Computed values

| formula | symmetry | theory | remark | ΔEf [eV per atom] | measured |
|---|---|---|---|---|---|
| ordered ZrSi0.25Ge1.75 | Cm | r2SCAN+SOC | - | -0.63 | - |
| Mg2TaIn | P4/mmm | SOGGA11 | - | 0.17 | - |
| Mg2TiRh4In | P4/mmm | r2SCAN | - | -0.73 | - |
| Na2Al2S3Te | C2 | PBEsol | - | -1.06 | - |
| monoclinic RbCN | - | PBEsol | - | -0.23 | RbCN (Fm-3m): formation enthalpy -117 kJ/mol (298.15 K) |
| CdHgZn2S4 | P-42m | MS2 | doubtful: it includes the strain energy of another functional's geometry | -0.56 | - |
| Cd2HgBe2Te5 | R3m | TM | - | -0.19 | - |
| ordered In0.5Ga0.5As | Cm | PBEsol | - | -0.22 | - |